Task: estimate the DFT (r2SCAN) result for RuZrSc (space group No. 46).
Answer: DOS at E_F 0.97 per eV per atom

Task: estimate the DFT (r2SCAN) result for Al₃Pd₄Hf (space group No. 166).
Answer: DOS at E_F 0.45 per eV per atom

Q: What does DFT (r2SCAN) give for CuRh₃La₂Si₄ (space group No. 115)?
A: The DOS at E_F is 0.67 per eV per atom.

Q: What does r2SCAN+rVV10 give for GaCd₂AgSe₄ (space group No. 6)?
A: The DOS at E_F is 0.056 per eV per atom.